## RhCu in P4mm, on the lattice of PtCu
DFT-LDA results
density of states within about 0.2 eV of the Fermi level: 1.335 states/eV per atom